When orthorhombic Mg2Cd4SeTe5 in Pmm2, #25 is calculated with revPBE, the harmonic average of the effective mass of holes over crystal directions is 0.271 m₀. When orthorhombic AlCoPtNi in Pmm2, #25 is calculated with GGA-PBEsol (remark: doubtful), the total magnetic moment per atom is 0.38 μB/atom. We ran GGA-PBE on orthorhombic Li2In3Sn2Pb in Pmmm, #47 ((001) in-plane biaxial strain of +0.75%) and found that its cell volume per atom is 25.2 Å³ per atom. When Mn3Ir20B6 in Fm-3m is calculated with GGA-PBE, the cell volume per atom is 12.9 Å³ per atom. When SnCd2S3 in I4/mmm is calculated with r²SCAN (remark: doubtful: it includes the strain energy of another functional's geometry), the E_f is -0.59 eV per atom. When monoclinic ScAl3O6 in Cm, #8 ((100) in-plane biaxial strain of -0.5%) is calculated with rigid-ion Morse (force field), the ΔE vs. the undeformed cell is 0.143 meV/atom and the mean biaxial stress (tension positive) is -0.510 GPa. Measurements on Bi2Te3 (R-3m) find a hole mass of 0.2 m_e (300 K). We ran SCAN on orthorhombic Bi2Te3 in Pnma, #62 (remark: doubtful) and found that its harmonic average of the effective mass of holes over crystal directions is 0.261 m₀. We ran GGA-PBEsol on orthorhombic BaPbTi2O6 in Amm2, #38 and found that its density ρ is 7.122 g/cc, its mean nearest-neighbour distance is 2.031 Å, its lattice parameter a is 7.845 Å, its lattice constant b is 5.620 Å, its unit-cell edge length c is 5.672 Å and its average distance from the Ti site to its 6 nearest neighbors is 1.991 Å.